Calculated properties

[HSE06] Cs2IrFCl5 (#107): maximum spin magnetic moment on a single atom = 0.746 Bohr magnetons
[GGA-PBEsol] (11-20)-oriented BaBePH surface (#156), 6.0-Å-thick slab: surface energy γ = 0.70 J/m²
[HSE06] ZnCN2 (C2), Ga substituting for C, 1 in 8: cell length c = 5.535 angstrom, mean dopant-site bond length (CN = 2) = 1.756 angstrom, change in cell volume per atom = 0.964 %
[vdW-DF-C09] Sc-Hf-Ir-Pd compound ScHfIrPd (#216), (110) facet, 4.6-Å-thick slab: density of electronic states g(E) within roughly 0.2 eV on either side of the Fermi level = 0.729 states/eV per atom
[r²SCAN] SnSi4 (tin silicide) (#44), Sb-for-Sn substitution (Sb_Sn), 1 out of 10: substitution energy E_sub = 0.62 eV
[r2SCAN+D3(BJ)-ATM] PdSnSe3 (palladium tin selenide) (#11), 2D sheet, 2-layer: work function = 5.24 eV
[r²SCAN] HfGeSiN4 (#8), neutral N monovacancy (V_N) (site 6 of 6), supercell of 28 atoms: computed largest energy gap near the Fermi level = 0.217 eV, computed energy separation between the highest filled and lowest empty states = 0.000 eV
[HSE06] Mg4NiB15 (magnesium nickel boride) (#1), dopants on mutually distant sites (remark: doubtful: it includes the strain energy of another functional's geometry): E_int of the pair (< 0 for attraction) = -1.347 eV
[HISS] BaTiNiAs2 (barium titanium nickel arsenide), slab model of the (100) surface, thickness: approx. 12 Å: computed band gap = 0.63 eV
[HISS] (10-10)-oriented InSbTe2 surface (#166), 7.7-Å-thick slab: computed minimum direct band gap = 0.644 eV
[r²SCAN] Mo-Ni-Al compound MoNi2Al (#123), (110) facet, 7.6-Å-thick slab: computed band gap = 0.00 eV
[AM05] Y-Ni-Sn compound Y2Ni2Sn, slab model of the (010) surface, approx. thickness 11 Å, Au instead of the outermost Ni: density of electronic states g(E) within roughly 0.2 eV on either side of the Fermi level = 0.799 states/eV per atom
[r²SCAN] MnBi2GeS6 (R3), neutral S vacancy (2-fold site), 30-atom cell, from the pure elements (remark: not the ground state; doubtful: the cells may differ in a second way, such as a distortion that only some of them made, so their differences needn't come from the stated change): formation energy = 0.12 eV
[r²SCAN] LuScTa2O8 (lutetium scandium tantalum oxide) (#3): unit cell dimension a = 4.919 angstrom, b-axis lattice constant = 5.714 angstrom, cell length c = 5.180 angstrom
[GGA-PBEsol] InGaSb2 (indium gallium antimonide) (#21): density of electronic states g(E) within roughly 0.4 eV on either side of the Fermi level = 0.425 states/eV per atom
[GGA-PBEsol] Hf3TiS4Se4, Te-for-S substitution (Te_S) (site 4 of 4) in a sheet, 1 out of 12: IP = 5.54 eV
[r²SCAN] Hf-Ag-Au-Cu compound Hf4AgAu3Cu16 (#215): D_calc = 12.34 g/cm³, average nearest-neighbour interatomic distance = 2.569 angstrom, unit cell dimension a = 6.890 angstrom, average distance d_avg from Au to the 16 nearest atoms = 2.888 angstrom, average distance d_avg from Ag to the 16 nearest atoms = 2.888 angstrom
[TPSS] wurtzite MgTe (#186), As-for-Mg substitution (As_Mg), 1 out of 18: M_tot per cell = 1 Bohr magnetons, maximum spin magnetic moment on a single atom = 0.309 Bohr magnetons
[r²SCAN] IrBiTe (P213), (001) surface, 13.0 Å film: conduction band minimum below the vacuum level = 4.43 eV
[r2SCAN+SOC] Ca-Au-Ag compound CaAu10Ag2 (#2), Mg-for-Ag substitution (Mg_Ag), 1 out of 4: density of electronic states g(E) within roughly 0.4 eV on either side of the Fermi level = 0.263 states/eV per atom
[r2SCAN+rVV10] YTiGe (I4/mmm), (100) surface, 8.0 Å film: computed band gap = 0.00 eV
[HSEsol] Ta-Cr-Ga compound Ta3Cr8Ga (#156): density of electronic states g(E) within roughly 0.4 eV on either side of the Fermi level = 0.450 states/eV per atom
[rMS-RPBEl] La4AgAu3 (Pm) (remark: doubtful: it includes the strain energy of another functional's geometry): formation energy from the elements = -0.73 eV atom⁻¹
[GGA-PBEsol] Cu6InO8 (copper indium oxide) (#225): density of electronic states g(E) within roughly 0.4 eV on either side of the Fermi level = 0.448 states/eV per atom